Computed values

crystal; space group; system; theory; electronic DOS in a window of about ±0.4 eV centered on the Fermi energy [states/eV per atom]
Hf₂Zr₅C₃N₄; Cm; neutral C_N defect (site 3 of 4), 42-atom cell; r²SCAN+D3(BJ)+SOC; 0.217
W₇Mo₅; Cmmm; vanadium-on-W substitution (site 2 of 3), 1 in 14; BEEF-vdW; 0.552